First-principles data

formula	space group	theory	near-Fermi-level density of states (DOS, window half-width ≈ 0.2 eV) [states/eV per atom]	ΔE (vs. Cmmm phase) [meV atom⁻¹]
TiNi5	C2/m	r²SCAN+rVV10	1.008	14.56